DFT results

Crystal  Case  Theory  Remark  log10 of the forward rate constant in s⁻¹ at 200 °C  log10 of the forward rate constant in s⁻¹ at 300 °C  log10 of the forward rate constant in s⁻¹ at 400 °C
reaction Ru(PhEt)(chd)* → Ru(cyclo[CH2CHCHCHCHCH])(PhEt)* + H* on Ru(0001)  PhEt: ethylbenzene, chd: 1,3-cyclohexadiene  harmonic transition-state theory on RPBE//rev-vdW-DF2  the reactant is unbound in this method, so this means little  8.8  9.6  10.2